Computed values

intermetallic Pd5In (R32), Zn dopant on a Pd site (next to 2 In and 10 Pd), 1 in 20
functional: r2SCAN
substitutional energy: -0.81 eV

intermetallic Ba2Mg2ScBi4 (C2/m), (001) surface plane, 21.6 Å film
functional: LDA
density of states N(E) averaged over approximately EF ± 0.2 eV: 0.271 states/eV per atom

Sr3Ta2O8 (R-3m)
functional: HSE06
calculated largest gap near EF: 5.743 eV
calculated energy of the lowest unoccupied state relative to the highest occupied state: 5.743 eV

In2Al3GaTe5Se (Cm)
functional: PET-OMAD-S+D3(BJ) (machine-learned potential)
formation enthalpy: -0.29 eV per atom

intermetallic Ca2Ir2In (P4/mbm)
functional: PET-OMAD-S (machine-learned potential)
formation enthalpy: -0.34 eV per atom

ScBiFe2O6 (R3)
functional: PBEsol
remark: doubtful
formation enthalpy: -1.78 eV per atom

V2ZnN (vanadium zinc nitride) (R-3m), (11-20) surface plane, 4.3 Å film
functional: HSE06
density of states N(E) averaged over approximately EF ± 0.2 eV: 0.440 states/eV per atom

Hg3ZrSe2Cl6 (P2_1/c), neutral Hg vacancy (site 2 of 2), 24-atom cell
functional: HSE06+D3
average outward breathing displacement of the defect's nearest neighbours: 0.303 Å
maximum change in position of a host atom: 0.479 Å

intermetallic TiNiZnIn (F-43m), (110) surface plane, 4.4 Å film
functional: r2SCAN
electron work function: 4.46 eV

ZrSn3Se8 (zirconium tin selenide) (P2/m)
functional: LDA
remark: doubtful: the gap is so narrow that the bands may be crossed or inverted
calculated lowest direct band-gap energy E_dir: 0.175 eV

Zr2TiS6 (P-3m1), neutral Ti vacancy, 36-atom cell
functional: B3PW91
calculated largest gap near EF: 0.455 eV
calculated energy of the lowest unoccupied state relative to the highest occupied state: 0.000 eV

intermetallic Mg3Y4Ir (P4/mmm), neutral Y vacancy (14-fold site), 32-atom cell, from the pure elements
functional: PBEsol
defect formation energy: 1.65 eV

Y6Si2PTe3 (C2/m), neutral interstitial C atom, 36-atom cell, from the pure elements
functional: r2SCAN+SOC
remark: doubtful: it includes the strain energy of another functional's geometry
defect formation energy: 2.09 eV

intermetallic MgLaSc2Pd4 (R-3m), (11-20) surface plane, 9.1 Å film
functional: r2SCAN
average nearest-neighbor distance: 2.716 Å
distance between the top and bottom atomic planes of the slab: 7.051 Å
smallest interatomic separation: 2.643 Å

La3Ni2Si3 (lanthanum nickel silicide) (Cmcm), (110) surface plane, 7.6 Å film
functional: HSE06
electron work function: 3.08 eV

Ba2MgB2S6 (C2/m), (100) surface plane, 5.0 Å film
functional: HISS+SOC
valence band maximum below the vacuum level: 5.15 eV